- amorphous In-Ga-Zn oxide (In:Ga:Zn = 3:2:1), O atom (bonded to 1 In, 1 Ga and 2 Zn; 3.82 Å from the defect) at interstitial H (charge -1; as a hydroxyl; nearest metals Ga at 2.5 Å, In at 2.7 Å, In at 2.9 Å, In at 2.9 Å and In at 3.0 Å): r2SCAN (remark: such values missed their lab check; a learned potential made the glass; it may ionize in a larger cell; metals trap two of the electrons, and in HSE06 such forms are almost never as stable as charge +1; includes a lasting rearrangement of the glass) C_Q(¹⁷O) -2.19 MHz, quadrupole asymmetry parameter η 0.58
- a-In–Ga–Zn–O with cation ratio In:Ga:Zn = 1:4:1, O atom (bonded to 4 Ga; 2.59 Å from the defect) at an O vacancy holding two H (charge +2; as one H on metal and a hydroxyl; the missing O was bonded to 2 Ga and 1 Zn; nearest metals Ga at 1.8 Å, Ga at 1.9 Å, Zn at 2.6 Å, Ga at 2.9 Å and Ga at 3.7 Å): HSE06 on r²SCAN geometries (remark: such values missed their lab check; a learned potential made the glass; the sign means little, as η is near 1) C_Q(¹⁷O) 1.35 MHz